Simulation summary

Calculations on Mn2AlSi (space group P4/mmm) with HISS yield a net magnetic moment of 1.52 μB per atom.